DFT results

Formula, Space group, Case, Theory, N(E) within ~0.4 eV of E_F [states/eV per atom]
TiNbGe, "P-62m, No. 189", "V_Nb⁰, 27-site supercell", DFT (r2SCAN), 0.564